First-principles data

Within r²SCAN+rVV10, an isolated N adatom on Mo(110) is found to have an adatom–Mo bond length (shortest) at the lowest-barrier diffusion transition state of 1.88 Å, a saddle-point height over the outermost atom of the clean surface, lowest-energy hopping path of 1.27 Å, an atoms-in-molecules (AIM) charge at the saddle point of the minimum-barrier hop of -1.18 e and an adatom local spin magnetic moment, magnitude, by Hirshfeld analysis at the saddle of the minimum-barrier hop of 0.00 μ_B.